Calculations on a Ge_Sb center in rhombohedral Au5Sb (R32) (1 in 4) with DFT (PBEsol) (remark: doubtful) yield a density of states within about 0.4 eV of the Fermi energy of 0.300 states/eV per atom.
With GLLB-SC, we obtain for a (11-20)-oriented surface of hexagonal diamond silicon (P63/mmc) (3.8 Å film, hydrogen-capped) a theoretical direct gap E_g,dir of 4.936 eV. Experiment gives bulk Si (phase not stated) a smallest direct gap of 3.4 eV (4.2 K, at Γ point).
With DFT (PBEsol), we obtain for a (11-20)-oriented surface of trigonal WMoC (P3m1) (7.6 Å film) a density of states within about 0.2 eV of the Fermi energy of 0.724 states/eV per atom.
Calculations on rhombohedral ZnHfSb2 (R3m) with DFT (PBE) yield a cell volume per atom of 32 Å^3/atom.
With r²SCAN+rVV10, we obtain for rhombohedral chromium trichloride (remark: doubtful) a m_e* of 2.66 m_0.
With DFT (PBE), we obtain for HfTiN2 (P4/mmm) (remark: doubtful: it includes the strain energy of another functional's geometry) an E_f of -1.6 eV atom⁻¹.
Calculations on a Cd_Li center in tetragonal LiPt6Pd (P4/mmm) (1 in 4) with PET-OMAD-S (machine-learned potential) yield a substitutional energy of 1.0 eV.
With PBEsol+D3(BJ), we obtain for a (100)-oriented surface of tetragonal MgGaN (P4/nmm) (6.3 Å film) (remark: doubtful: it includes the strain energy of another functional's geometry) a γ_surf of 1.9 J/m^2.
With DFT (PBEsol), we obtain for a S_As center (4-fold site) in tetragonal Zn4ZrSb2As2 (P4/mmm) (25% S) a density of states within about 0.4 eV of the Fermi energy of 0.332 states/eV per atom.
With HSE06@PBE, we obtain for trigonal MgCdZn2O4 (P3m1) a theoretical maximum gap around the Fermi energy of 2.118 eV and a theoretical E_gap (HOMO-LUMO) of 2.118 eV.
With MACE-MPA-0+D3(BJ) (machine-learned potential), we obtain for a Sb_Te^{×} center (site 2 of 2) in monoclinic Sb2OTe2 (C2/m) (30-atom cell, from the pure elements) a ΔE_f of 0.8 eV.
Calculations on rhombohedral InGaSbAs (R3m) with SevenNet-0 (machine-learned potential) yield a cell volume per atom of 30 Å^3/atom.
With PBE+D3, we obtain for a (010)-oriented surface of monoclinic Na2Ag3Cl5 (C2/m) (5.9 Å film) a VBM depth below vacuum of 5.1 eV.
Calculations on a Ga_Si center (site 4 of 4) in triclinic silicon dioxide (P1) (1 in 8) with DFT (PBEsol) (remark: doubtful) yield a total spin moment m_s of the cell of 0.050 Bohr magnetons and a largest on-site spin moment of 0.135 Bohr magnetons.
With DFT-LDA, we obtain for a Pb_In center in rhombohedral CuInSSe (R3m) (1 in 7) a theoretical E_gap (HOMO-LUMO) of 0.000 eV.
Calculations on a (010)-oriented surface of monoclinic ordered Ge0.5Si0.5O2 (P21/c) (8.7 Å film) with DFT (PBEsol) yield a VBM depth below vacuum of 8.3 eV.
Calculations on a (111) film of Co (about 10 Å thick, with Ru for the outermost Co) with DFT (PBEsol) yield a theoretical band gap of 0.0 eV.
With DFT-LDA, we obtain for a (110)-oriented surface of thortveitite-type indium disilicate (10.4 Å film) a VBM depth below vacuum of 7.5 eV.
With PET-MAD-S 1.6 (machine-learned potential), we obtain for a (001)-oriented surface of B1 lead(II) sulfide (8.8 Å film) a γ_surf of 0.3 J/m^2.
Calculations on a (100)-oriented surface of manganese aluminum boride MAB phase (8.7 Å film) with DFT (PBE) yield a mean nearest-neighbor separation of 2.009 Å, a geometric slab thickness excluding atomic radii of 7.384 Å and a separation of the closest pair of atoms of 1.743 Å.
With DFT (PBEsol), we obtain for rhombohedral AsP (R3m) an E_f of 0.0 eV atom⁻¹.
Calculations on a S_F center (next to 3 Ca, 6 F and 1 Pb) in orthorhombic Ca3PbF8 (Cmmm) (1 in 16) with optB88-vdW yield a total spin moment m_s of the cell of 1 Bohr magnetons and a largest on-site spin moment of 0.579 Bohr magnetons.
Calculations on a S_P center in a sheet of AgBiPCl (under +1% of biaxial strain in its plane, 11.1% S) with DFT (PBEsol) (remark: doubtful) yield an E_vac − E_F of 3.6 eV.
With MACE-MPA-0 (machine-learned potential), we obtain for a Bi_Hf center in trigonal Hf2CN (P-3m1) (1 in 18) a substitutional energy of 6.8 eV.